First-principles data

Task: estimate the r2SCAN + one-dimensional multiphonon theory with HSE06 coupling result for the (Au_Si–Sn_Si) defect complex in diamond cubic silicon in Fd-3m (μ_tot(q = 0) = 1 μB, μ_tot(q = -1) = 0 μB) (remark: the carrier changes its orbital on the way; from an extrapolated curve; other routes probably dominate; such values missed their lab check badly, and real capture can be far faster).
Answer: direct multiphonon-emission cross section for valence-band hole capture at room temperature, q = -1 3.2e-20 cm²

Q: What does ωB97X-D3(BJ) give for the reactant complex of the gas-phase reaction HfCp2Cl2 + cyclo[OSiH2OSiH2] → Hf(OSiH2OSiH2(cyclo[CHCHCHCHCH]))CpCl2 (singlet; second reactant: a molecular model of a siloxane ring of two Si; surface modeled: silica)?
A: The relative entropy at 298 K and 1 bar (vs. separated reactants) is -173.6 J/(mol K), the length of the additional Cl-Si bond between the two reactants is 2.74 angstrom, the Mayer bond order of the extra chlorine–silicon bond connecting the two reactant fragments is 0.26 and the Hirshfeld group charge Q of the atoms originating from the first reactant is 0.10 e.

Q: What does PBEsol ΔSCF on HSE06+D3(BJ) geometries give for a Hf atom (bonded to 5 O at 2.03 to 2.27 Å and 1 S at 2.48 Å; 2.0 Å from the defect's centre; 2.2 Å into the amorphous HfO2 from the interface) at an O vacancy (charge 0; 1.1 Å into the amorphous HfO2 from the interface) in a stack of amorphous HfO2 on monolayer MoS2 (remark: atoms' shifts narrowly missed their lab check; one small model of the interface; includes a wider rearrangement of the stack; atoms move off their sites; the frozen core made Hf's shifts 21% too large in test molecules)?
A: The Hf 4f binding energy shift relative to the average inside the defect-free amorphous HfO2 is -0.13 eV, the initial-state contribution to the Hf 4f core-level shift relative to the mean line position inside defect-free amorphous HfO2 is 0.12 eV and the Hf 4f CLS, screening part (ref. mean line inside defect-free a-HfO2) is -0.25 eV.

Task: estimate the r2SCAN result for niobium nitride in Fm-3m (under [221] uniaxial tensile stress) (remark: in r2SCAN the structure is unstable, or nearly so, even before it's strained).
Answer: small-strain Young's modulus 199 GPa

Q: What does rev-vdW-DF2 give for the reaction Hf(Cp)* → Hf(cyclo[CCHCHCHCH])* + H* on Hf/N-terminated HfN(100)?
A: The dTS(C-H), breaking bond is 1.62 angstrom, the abs(ν_imag) at the TS, rigid slab is 1035 cm^-1, the Bader charge on the adsorbate in the transition state (net) is -0.34 e and the ZPE correction to the forward barrier is -0.19 eV.

Task: estimate the r2SCAN result for an O atom (neighbours Ga at 1.86 Å (which has 5 O), Ga at 1.92 Å (5 O), In at 2.24 Å (5 O)) in amorphous In-Ga oxide (In:Ga = 3:1) (defect-free, quenched sample 6) (remark: not checked against measurements; a learned potential made the glass).
Answer: O 1s binding energy shift without final-state effects, relative to the O average in the defect-free film -0.15 eV

Q: What does RPBE-D3//r2SCAN+rVV10 give for Sc(MeCp)3 adsorbed on α-cristobalite SiO2(101) with 4.9 single silanols per nm² (molecular adsorption, coverage 0.61 nm⁻²) (remark: the same calculation in r2SCAN+rVV10 missed its lab check; partly dissociated, with a bond stretched by over 18%)?
A: The binding energy to the surface (negative if bound) is -1.11 eV.

Q: What does optB88-vdW//rev-vdW-DF2 give for CH3OH* → CH3* + OH* on N(CH3)2/Mo(321) (N(CH3)2 precoverage = 3.6 nm⁻²) (slab cell with a surface area of 1.11 nm²) (remark: not checked against measurements)?
A: The surface reaction energy ΔE, each adsorbate in its own cell is -2.07 eV.

Q: What does harmonic transition-state theory on RPBE//rev-vdW-DF2 give for SiF(CH3)3* dissociation into SiF(CH3)2* and CH3* on Pt(111) (remark: the reactant is unbound in this method, so this means little)?
A: The log10 k_fwd (s⁻¹) at 200 °C is -3.9, the log10 k_fwd (s⁻¹) at 300 °C is -1.2 and the log10 k_fwd (s⁻¹) at 400 °C is 0.7.

Q: What does r2SCAN ΔSCF on HSE06 geometries give for an added S atom (bonded to 3 O at 1.53 to 1.56 Å; 2.8 Å into the amorphous InGaZnO4 from the interface) at an O vacancy with added S (charge +6; 2.8 Å into the amorphous InGaZnO4 from the interface) in a stack of a-SiO2 on a-InGaZnO4 (remark: atoms' shifts narrowly missed their lab check; one small model of the interface; includes a wider rearrangement of the stack; an unsure alignment; atoms move off their sites; the passivant doesn't stay bonded at the defect)?
A: The S 2p3/2 peak position (binding energy, amorphous InGaZnO4 VBM at zero, calibrated to one experimental peak) is 166.63 eV.

Task: estimate the HISS result for Ni_Ti in anatase (titanium dioxide) (μ_tot(q = +2) = 2 μB, μ_tot(q = +1) = 1 μB) (remark: the same atoms are lower as another defect; the host itself traps this carrier about as well; this method missed its lab check).
Answer: (+1/+2) charge transition level above the VBM 1.16 eV and (+1/+2) charge transition level below the CBM 3.31 eV

Q: What does optB86b-vdW on r2SCAN geometries give for Sn impurity in ScAl in Pm-3m (element-rich limits at μi = μi(pure element) or where a vacancy formation energy reaches zero, other compounds neglected) (remark: the same calculation in r2SCAN missed its lab check; this route is in doubt)?
A: The Q (V_Al mechanism, equilibrium, Sc-rich, from the most stable site) is 2.77 eV and the equilibrium Ea for Al-vacancy-assisted diffusion from the ground-state site, Al-rich is 3.72 eV.

Q: What does HSE06 give for Sr_La in rhombohedral lanthanum aluminate in R-3c (μ_tot(q = 0) = 1 μB, μ_tot(q = -1) = 0 μB) (remark: such energies were too low in their lab check)?
A: The vertical photoluminescence energy for electron capture at charge 0 is 4.28 eV and the vertical photoionization energy for hole emission from charge state 0 is 1.19 eV.

Task: estimate the r2SCAN result for an In atom (bonded to 4 O and 2 H; to 4 O without the defect; 1.82 Å from the defect) at an O vacancy holding two H (charge 0; as two H on metals; the missing O was bonded to 1 In and 3 Zn; nearest metals Zn at 1.8 Å, In at 1.8 Å, Zn at 2.2 Å, Zn at 2.7 Å and In at 3.2 Å) in indium zinc oxide (amorphous, 1 In per 2 Zn) (remark: such values missed their lab check, which had only other elements; a learned potential made the glass; the sign means little, as η is near 1).
Answer: ¹¹⁵In nuclear quadrupole coupling constant (C_Q) 194 MHz and electric-field-gradient (EFG) asymmetry η 0.99

Q: What does r2SCAN+rVV10 give for Hf0.5Zr0.5O2 (polar orthorhombic, Pca2_1) co-doped with Al on 6.25% and Gd on 6.25% of cation sites, with charge-compensating vacancies on 3.12% of the O sublattice (stress-free, one Hf14Zr14Al2Gd2O62 SQS, homogeneous ferroelectric reversal along the tetragonal-mediated path) (remark: not checked against measurements; the tetragonal structure is distorted; the reversed state isn't stable)?
A: The barrier for reaching the tetragonal structure is 8.4 meV per formula unit.

Task: estimate the r2SCAN+rVV10//rev-vdW-DF2 result for the reaction Ta(NH2)Cp2* → TaCp2* + NH2* on N-terminated ε-TaN(10-11) (remark: the same calculation in rev-vdW-DF2 missed its lab check).
Answer: activation energy from the adsorbed reactant 0.47 eV

Task: estimate the DD-PBE0 on r2SCAN geometries result for an added Ir atom in a-Hf2Si2O5N2 (+1 charge state, Fermi level at the middle of the gap, averaged over supercells using the most stable site in each) (remark: not checked against measurements; a learned potential made the glass).
Answer: E_sol vs. isolated Ir atom -3.82 eV

Task: estimate the rev-vdW-DF2 result for CH2OH(ads) → HCHO(ads) + H(ads) on the Ir(100) surface.
Answer: dTS(O-H), breaking bond 1.39 angstrom, abs(ν_imag) at the TS, rigid slab 1155 cm^-1, Bader charge on the adsorbate in the transition state (net) -0.20 e and ZPE correction to the forward barrier -0.20 eV

Task: estimate the optB86b-vdW on r2SCAN geometries result for Au_Ta in TiTaN2 in I41/amd (atomically ordered alloy) (remark: not checked against measurements).
Answer: defect formation energy of dissolved Au, chemical potentials fixed by bulk Au and bulk Ta 5.99 eV

Task: estimate the r2SCAN+rVV10 result for GaN(0001) with 75% of the surface Ga atoms terminated by OH and 25% by H2O, after replacement of 8.6 OH/nm² with Br (1.05 nm² slab cell) (remark: a rebuilt layer, which a real surface needn't reach; the polar slab has an unscreened field; the starting surface has a lower form).
Answer: highest occupied state of the slab's upper half relative to the vacuum level -6.75 eV and LUMO energy of the top half of the slab with respect to the vacuum level -3.92 eV

Task: estimate the PBEsol ΔSCF on r2SCAN+rVV10 geometries result for a surface Hf atom (bonded to 5 O and N, and to O of the adsorbate; 1.3 Å below the adsorbate-free surface's top heavy atom) beside reacted W(CO)6 (turned into C6H2NO6W (with NH2 from the slab, on Hf)) on aminated monoclinic HfO2(001), with 3.8 bridging NH2 and 3.8 bridging OH per nm² (coverage 0.95 per nm²) (remark: its lab check passed, but had no case like this; the surface is metastable, as it has a lower form; its calibration, in a metal, may not carry over; other products may be lower; less sure for a transition metal in a compound).
Answer: Hf 4f7/2 BE (vs. E_vac of the adsorbate-free surface, one-point calibration to experiment) 20.27 eV

Q: What does r2SCAN+rVV10 give for a C atom (bonded to 3 H and Si; one of 3 alike) of intact adsorbed SiMe3(NMe2) on clean Pd(111) (0.95 nm⁻² coverage)?
A: The shortest C–H bond length is 1.09 angstrom, the longest C-H bond distance is 1.11 angstrom, the r(C-Si) is 1.86 angstrom and the vertical distance above the highest heavy atom of the adsorbate-free surface is 2.9 angstrom.

Task: estimate the r2SCAN molecular dynamics result for the recoil ejection of N from the surface of (0001) face of β-Si3N4 with 6.0 × 10¹⁴ NH2/cm² and 6.0 × 10¹⁴ NH/cm² (kick along the outward normal to the N atom, which has 3 N-Si bonds to the surface and lies 2.10 Å below the highest atom, 1.50 nm² cell at 0 K, one trajectory after a recoil of 13.11 eV, the departing fragment being the kicked atoms with any ligands that hung on them, less any that have broken away).
Answer: KE_⊥ of the departing fragment at 4.08 fs 11.68 eV, KE_⊥ of the departing fragment at 8.67 fs 7.60 eV, KE_⊥ of the departing fragment at 13.68 fs 3.72 eV, KE_⊥ of the departing fragment at 23.83 fs 1.16 eV, KE_⊥ of the departing fragment at 38.83 fs 0.51 eV and KE_⊥ of the departing fragment at 67.33 fs 0.07 eV

Q: What does rev-vdW-DF2 give for an adsorbed Zr monomer on ML 1T-ZrS2 (remark: the same calculation in r2SCAN+rVV10 missed its lab check on metal adatoms)?
A: The E_ads (vs. isolated atom, negative = bound) is -6.031 eV.

Q: What does r2SCAN-D4//ωB97X-D3(BJ) give for the gas-phase dissociative ionization e⁻ + Cu(nacnac)(CNMe) → Cu(nacnac) + CNMe⁺ + 2 e⁻ (CNMe: methyl isocyanide, nacnac: N,N'-dimethyl-2,4-pentanediiminato) (remark: not checked against measurements)?
A: The thermodynamic threshold (T = 0 K) is 12.91 eV.

Q: What does DD-PBE0 on HSE06 geometries give for the (C_O–Ga_Al) defect complex in alpha-alumina (charge +1, spin 1/2, about C1 symmetry, nucleus: O with 1 C at 1.52 Å and 3 Al at 1.86 to 2.08 Å, 1.52 Å from the atom with the most spin) (remark: this charge is never the stable one)?
A: The ¹⁷O Fermi contact term is -4.96 MHz, the A_dip(¹⁷O) (A∥ = A_iso + 2A_dip) is -8.18 MHz, the ¹⁷O CQ is -8.82 MHz and the local spin population from Voronoi analysis is 0.037 electrons.

Task: estimate the HSE06 on r2SCAN+rVV10 geometries result for B dopant on the Zn sublattice at the (21-30)-plane 180° domain wall in wurtzite ZnO (IDB* wall with one kink per 2.5 unit cells, moving by kink propagation, q = +1, wall area per defect 89 Å²) (remark: not checked against measurements; uncorrected for its images' field, which can attract the wall).
Answer: defect–wall interaction energy, with attraction counted as positive 0.217 eV and defect energy offset between the two domains, magnitude 0.001 eV

Task: estimate the optB88-vdW//rev-vdW-DF2 result for Al(N(CH3)2)Cl adsorbed on Al/Cu-terminated η2-CuAl(001) (axes b < c < a) (remark: the same calculation in rev-vdW-DF2 missed its lab check).
Answer: E_f [Al(s)/CH4(g)/NH3(g)/HCl(g)/H2(g) references] -1.69 eV

Task: estimate the HSE06 on r2SCAN geometries result for an In atom (bonded to 5 O; 3.42 Å from the defect) at an O vacancy with one H 2.7 Å away (charge -1; as H on metal; the missing O was bonded to 2 In and 2 Zn; the metals nearest to the vacant site are In at 1.7 Å, Zn at 1.9 Å, In at 2.0 Å, Zn at 2.7 Å and Ga at 3.6 Å) in amorphous phase of In-Ga-Zn-O with 5:1:6 cation stoichiometry (remark: such values missed their lab check, which had only other elements; a learned potential made the glass; it may ionize in a larger cell; metals trap two of the electrons, and in HSE06 such forms are almost never as stable as charge +1).
Answer: ¹¹⁵In nuclear quadrupole coupling constant (C_Q) 202 MHz

Q: What does r2SCAN give for the (N_O–V_O) defect complex in cuprite (cuprous oxide) (charge 0, Cs but nearly C2v symmetry, local vibrational mode: the 2nd highest of 3)?
A: The proportion of the vibrational mode's kinetic energy localised on the nitrogen of the defect is 0.77, the greater of the fractional contributions to the mode kinetic energy from the 2 Cu neighbours 1.81 Å away from the N of the defect is 0.06, the greater of the fractional contributions to the mode kinetic energy from the 2 Cu neighbours 1.80 Å away from the N of the defect is 0.05, the mode KE fraction on one Cu at 1.80 Å from defect N (lower of 2 values) is 0.04, the mode KE fraction on one Cu at 1.81 Å from defect N (lower of 2 values) is 0.03 and the displacement angle θ relative to ⟨100⟩ (defect N) is 9 degrees.

Q: What does transition-state theory with Eckart tunneling on ωB97M-V//ωB97X-D3(BJ) give for the gas-phase oxygen transfer WCp2 + N2O → WOCp2 + N2 (remark: this method missed its lab check on rates; spin-contaminated; needs a change of spin, so may be far slower; strong spin-orbit coupling is left out; a far lower saddle may exist)?
A: The log10 of the high-pressure rate constant k∞ (cm³ molecule⁻¹ s⁻¹) on the singlet potential energy surface at T = 100 °C is -20.8, the log10 of the high-pressure rate constant k∞ (cm³ molecule⁻¹ s⁻¹) on the singlet potential energy surface at T = 200 °C is -19.3, the log10 of the high-pressure rate constant k∞ (cm³ molecule⁻¹ s⁻¹) on the singlet potential energy surface at T = 300 °C is -18.3 and the log10 of the high-pressure rate constant k∞ (cm³ molecule⁻¹ s⁻¹) on the singlet potential energy surface at T = 400 °C is -17.5.

Task: estimate the r2SCAN result for non-polar orthorhombic (Pbcn) HfO2 with Ti on 12.5% of the cation sites (clamped to the polar phase's (111) plane at +2% biaxial strain, in its own lowest orientation, one quasi-random Hf28Ti4O64 cell) (remark: not checked against measurements).
Answer: minimum pseudocubic lattice parameter 4.962 angstrom, intermediate edge length of the pseudocubic cell 5.150 angstrom and longest edge of the pseudocubic cell 5.542 angstrom